According to optB88-vdW//rev-vdW-DF2, the bond-breaking step (CH3)2NNH2* → CH3N(CH2)NH2* + hydrogen adatom on molybdenum (110) with a preadsorbed CO density of 10.7 nm⁻² (A = 1.12 nm²) (remark: the same calculation in rev-vdW-DF2 missed its lab check on clean surfaces' barriers; the barrier may be too high, as the path starts above the reactants' lowest state; any barrier to entering the layer is left out; further bonds break past the saddle) has an energy of the activated complex relative to the reactant in the gas phase of 0.17 eV.

According to RPBE//rev-vdW-DF2, the reaction N2H4* → 2 NH2* on Ru(10-15) precovered with 2.4 Me-amd per nm² (1.69 nm² cell, Me-amd: N,N'-dimethylacetamidinate) (remark: any barrier to entering the layer is left out) has an energy of the activated complex relative to the reactant in the gas phase of 0.11 eV.